First-principles data

Calculations on cubic LiPtBi (F-43m) (wavelength: 450, thickness: 10) with r2SCAN yield a chroma √(a*² + b*²) of 30, a planar-surface α_s of 32 %, a visible light transmittance of a 10 nm thick film of 56 % and a spectral bandwidth of optical hyperbolicity of 0.00 eV. Calculations on Ba2Rh3Ir2B4 (Fmmm) (wavelength: 633, thickness: 10) with r2SCAN yield a chroma √(a*² + b*²) of 5, a planar-surface α_s of 52 %, a light transmittance τ_v of a layer of thickness 10 nm under daylight illumination of 29 %, a spectral bandwidth of optical hyperbolicity of 0.00 eV and an absolute reflectance anisotropy between polarizations at 633 nm of 8 points. With PBE, we obtain for trigonal PdPo2 (P-3m1) (wavelength: 633, thickness: 10) a chroma √(a*² + b*²) of 5, a planar-surface α_s of 23 %, a visible light transmittance of a 10 nm thick film of 28 % and a spectral bandwidth of optical hyperbolicity of 0.00 eV. Calculations on orthorhombic PdGe2 (Pnnm) (wavelength: 633, thickness: 10) with PBEsol yield a chroma √(a*² + b*²) of 3, a planar-surface α_s of 40 %, a light transmittance τ_v of a layer of thickness 10 nm under daylight illumination of 15 %, a spectral bandwidth of optical hyperbolicity of 0.00 eV, an absolute reflectance anisotropy between polarizations at 633 nm of 2 points and a volume-normalized absorption cross-section of a small spherical particle in water, averaged over λ = 400–700 nm of 9.2 μm² per μm³. Calculations on orthorhombic YCoAlSi (Cmcm) (wavelength: 633, thickness: 10) with PBEsol yield a chroma √(a*² + b*²) of 6, a planar-surface α_s of 43 %, a visible light transmittance of a 10 nm thick film of 37 % and a spectral bandwidth of optical hyperbolicity of 0.00 eV. With r2SCAN, we obtain for orthorhombic YNbCo2Ge2Si2 (Immm) (wavelength: 633, thickness: 10) a chroma √(a*² + b*²) of 1, a planar-surface α_s of 50 %, a light transmittance τ_v of a layer of thickness 10 nm under daylight illumination of 25 %, a spectral bandwidth of optical hyperbolicity of 0.00 eV and an absolute reflectance anisotropy between polarizations at 633 nm of 6 points. Calculations on orthorhombic Y2Pt (Pnma) (wavelength: 633, thickness: 10) with r2SCAN yield a chroma √(a*² + b*²) of 10, a planar-surface α_s of 48 %, a light transmittance τ_v of a layer of thickness 10 nm under daylight illumination of 27 %, a spectral bandwidth of optical hyperbolicity of 0.00 eV and an absolute reflectance anisotropy between polarizations at 633 nm of 2 points. Calculations on tetragonal BaPt2P2 (I4/mmm) (wavelength: 633, thickness: 10) with PBEsol yield a chroma √(a*² + b*²) of 3, a planar-surface α_s of 47 %, a visible light transmittance of a 10 nm thick film of 51 % and a spectral bandwidth of optical hyperbolicity of 0.00 eV. With r2SCAN, we obtain for cubic PtSbS (P2_13) (wavelength: 950, thickness: 200) a chroma √(a*² + b*²) of 5, a planar-surface α_s of 53 %, a light transmittance τ_v of a layer of thickness 200 nm under daylight illumination of 0.0 %, a spectral bandwidth of optical hyperbolicity of 0.00 eV and an absolute reflectance anisotropy between polarizations at 950 nm of 0 points. With r2SCAN, we obtain for orthorhombic CsZr2Te6 (Immm) (wavelength: 633, thickness: 10) a chroma √(a*² + b*²) of 2, a planar-surface α_s of 60 %, a visible light transmittance of a 10 nm thick film of 54 % and a spectral bandwidth of optical hyperbolicity of 1.16 eV. With r2SCAN+rVV10, we obtain for hexagonal BiNbSe2 (P-6m2) (wavelength: 633, thickness: 10) a chroma √(a*² + b*²) of 7, a planar-surface α_s of 47 %, a visible light transmittance of a 10 nm thick film of 38 % and a spectral bandwidth of optical hyperbolicity of 0.51 eV. Calculations on cubic ScMgCu4 (F-43m) (wavelength: 633, thickness: 10) with PBE yield a chroma √(a*² + b*²) of 7, a planar-surface α_s of 32 %, a light transmittance τ_v of a layer of thickness 10 nm under daylight illumination of 28 %, a spectral bandwidth of optical hyperbolicity of 0.00 eV, an absolute reflectance anisotropy between polarizations at 633 nm of 0 points and a volume-normalized absorption cross-section of a small spherical particle in water, averaged over λ = 400–700 nm of 18.4 μm² per μm³. With PBE, we obtain for rhombohedral CsHfS2 (R-3m) (wavelength: 633, thickness: 10) a chroma √(a*² + b*²) of 34, a planar-surface α_s of 64 %, a light transmittance τ_v of a layer of thickness 10 nm under daylight illumination of 86 %, a spectral bandwidth of optical hyperbolicity of 0.92 eV and an absolute reflectance anisotropy between polarizations at 633 nm of 16 points. With PBEsol, we obtain for orthorhombic TaReP (Pnma) (wavelength: 633, thickness: 10) a chroma √(a*² + b*²) of 3, a planar-surface α_s of 42 %, a light transmittance τ_v of a layer of thickness 10 nm under daylight illumination of 21 %, a spectral bandwidth of optical hyperbolicity of 0.00 eV and an absolute reflectance anisotropy between polarizations at 633 nm of 4 points. With PBEsol, we obtain for PtAlGe (Pnma) (wavelength: 633, thickness: 10) a chroma √(a*² + b*²) of 6, a planar-surface α_s of 35 %, a light transmittance τ_v of a layer of thickness 10 nm under daylight illumination of 37 %, a spectral bandwidth of optical hyperbolicity of 0.00 eV and an absolute reflectance anisotropy between polarizations at 633 nm of 5 points. Calculations on cubic PtZnGa (F-43m) (wavelength: 532, thickness: 10) with PBE yield a chroma √(a*² + b*²) of 22, a planar-surface α_s of 24 %, a visible light transmittance of a 10 nm thick film of 42 % and a spectral bandwidth of optical hyperbolicity of 0.00 eV.